DFT results

trigonal Al₂Ge₂Y [P3̄m1, No. 164]; r2SCAN meta-GGA; bulk modulus 79 GPa
orthorhombic AlGaLu [Pnma, No. 62], spin-paired calculation; r2SCAN meta-GGA; bulk modulus 88 GPa
orthorhombic B₃HLiNb [Cmcm, No. 63]; r2SCAN meta-GGA; bulk modulus 111 GPa
Cs2Al2Sb2O7 [P-3m1]; r2SCAN meta-GGA; bulk modulus 46 GPa
cubic CeO₂; r2SCAN meta-GGA; bulk modulus 192 GPa [experiment: bulk modulus = 230 GPa (fluorite)]
monoclinic Ba₂IP₇ [P2₁/m, No. 11]; r2SCAN meta-GGA; bulk modulus 29 GPa
orthorhombic CFe₈Mn₂ [Pmma, No. 51]; r2SCAN meta-GGA; bulk modulus 149 GPa
tetragonal Ge₄Ir₄KSr [P4/mmm, No. 123]; r2SCAN meta-GGA; bulk modulus 57 GPa
ScNi2B2 [I4/mmm]; r2SCAN meta-GGA; bulk modulus 217 GPa
MnCrTcO6 [P42nm]; r2SCAN+U; bulk modulus 241 GPa
trigonal F₂N₃P₂Rb [P31m, No. 157]; r2SCAN meta-GGA; bulk modulus 39 GPa
tetragonal Ga₃HfZn [P4/mmm, No. 123]; DFT (PBE); bulk modulus 88 GPa
cubic Cu₂ZnZr [Fm3̄m, No. 225]; r2SCAN meta-GGA; bulk modulus 137 GPa
orthorhombic BeO₂SZr [C222₁, No. 20]; DFT (PBE); bulk modulus 175 GPa
BaHg3Se4 [I222]; r2SCAN+rVV10; bulk modulus 32 GPa
hexagonal Ba₂P₂STh [P6₃/mmc, No. 194]; r2SCAN+rVV10; bulk modulus 60 GPa